{"compound": "ScAlSe3", "space_group": "P3m1", "method": "MACE-MPA-0+D3(BJ) (machine-learned potential)", "softest optical mode frequency at q = 0 (negative if unstable) [cm-1]": 55.66}
{"compound": "(100)-oriented monoclinic Ag2AlGaAs2I2 surface", "space_group": "C2", "system": "thickness t = 6.1 Å", "method": "DFT-r2SCAN", "electron affinity χ [eV]": 3.5}
{"compound": "Sb2Se3", "system": "atomically thin sheet", "method": "DFT-PBEsol", "ionization potential (IP) [eV]": 5.3}
{"compound": "rocksalt LiCl", "space_group": "Fm-3m", "system": "magnesium substitutional on lithium (Mg_Li), 1 in every 16 substituted", "method": "DFT-PBEsol", "substitution energy [eV]": 3.2}